First-principles data

At the r2SCAN level, Rh6PdPt (C2/m) shows an intraband plasma frequency of 6.48 eV, an rms Fermi velocity ⟨v_F²⟩^(1/2) of 4.03 ×10⁵ m/s, a λ × ρ_0 of 5.26 ×10⁻¹⁶ Ω m², a smallest intraband plasma frequency of 6.22 eV, a max. plasma freq. of 6.67 eV and a product of resistivity and electron mean free path along the most favourable axis of 4.99 ×10⁻¹⁶ Ω m².
At the r2SCAN level, La2Au3Al (No. 69) shows a Fermi-level density of states g(E_F) in the presence of SOC of 0.70 per eV per atom.
According to r2SCAN, CoRu3 (No. 59) has a heat of formation of 0.12 eV/atom.
According to r2SCAN, ilmenite-type magnesium metagermanate has a mean atoms-in-molecules (AIM) charge on Mg of 1.76 e, a mean atoms-in-molecules (AIM) charge on Ge of 2.53 e and a mean atoms-in-molecules (AIM) charge on O of -1.43 e.
At the r2SCAN+rVV10 level, CuPd5Te8 (F-43m) shows a R at λ = 450 nm of 61 %, a R at λ = 550 nm of 63 %, a R at λ = 633 nm of 55 % and a R at λ = 650 nm of 56 %.
According to HSE06, C7H5O2Cl (chlorobenzoic acid) (No. 4) has a calculated energy band gap of 3.45 eV.
At the r2SCAN level, Y2Ni2Rh5Zn (No. 127) shows a bandwidth of hyperbolic dispersion of 0.00 eV and an average imaginary part of the interband relative permittivity (800–2500 nm) of 63.
According to r2SCAN, Ca2Ni6AlSi (No. 148) has a mean atoms-in-molecules (AIM) charge on Ca of 1.38 e, a mean atoms-in-molecules (AIM) charge on Ni of -0.73 e, a mean atoms-in-molecules (AIM) charge on Al of 1.50 e and a mean atoms-in-molecules (AIM) charge on Si of 0.10 e.
At the r2SCAN+U level, Sr2CoGaO5 (No. 36) shows a formation energy relative to the convex hull of 70 meV/atom and a D_calc of 5.45 g/cm^3.
According to r2SCAN, TaW2MoB4 (No. 25) has a real dielectric function ε_1(633 nm) of -3.9 and an imaginary part of the dielectric constant at a wavelength of 633 nm of 17.
At the r2SCAN level, Sc2AuIn (Fm-3m) shows a heat of formation of -0.66 eV/atom.
According to r2SCAN+rVV10, C10H10ClNO4 (No. 11) has a bulk modulus divided by modulus of rigidity of 2.40, a longitudinal elastic wave velocity (v_l) of 3.87 km s⁻¹, a transverse acoustic velocity of 2.00 km s⁻¹, an average speed of sound of 2.24 km s⁻¹, a θ_Debye of 315 K and a minimum lattice thermal conductivity of 0.98 W/mK.
At the r2SCAN level, Sc2Fe3Pt (No. 194) shows an ε″ (interband, 3 eV) of 15 and an ε″ (interband, 5 eV) of 8.2.
According to r2SCAN, LaRh4Sn6 (I-42m) has a 5s-projected electron count per Sn site in the occupied bands of 1.4, a DOS-weighted average of E − E_F over occupied Sn 5s states of -8.04 eV, a 5p-projected electron count per Sn site in the occupied bands of 2.5 and a DOS-weighted average of E − E_F over occupied Sn 5p states of -3.53 eV.
According to r2SCAN, ScCu4In (No. 216) has a mean atoms-in-molecules (AIM) basin volume for Sc of 11.0 Å3, a mean atoms-in-molecules (AIM) basin volume for Cu of 13.9 Å3 and a mean atoms-in-molecules (AIM) basin volume for In of 19.7 Å3.
According to r2SCAN+U, Na2CuO2 (No. 71) has an average copper spin moment with its induced spin polarisation included of 1 μB.